Simulation summary

Calculations on a free-standing (101) film of 6 cation layers cut from tetragonal (P42/nmc) ZrO2 (indexed on a 3.6 × 3.6 × 5.2 Å cell, bare, doped with 1 Zn for Zr and 1 O vacancy per 45 Å² cell, dopants in the outermost cation layer) with r2SCAN+rVV10 (remark: not checked against measurements; the doped film is only metastable) yield a Zn solution energy with wurtzite ZnO as source and monoclinic ZrO2 as sink of 0.440 eV per Zn and a change in vacuum-level discontinuity on dopant incorporation (surface near the dopants minus remote surface) of 0.00 eV.